NiAs-type PtSb(112̄0) surface in P6₃/mmc, no. 194
functional: DFT (PBE)
work function: 4.60 eV

hexagonal SrPt(101̄0) surface in P6₃/mmc, no. 194
functional: DFT (PBE)
work function: 2.05 eV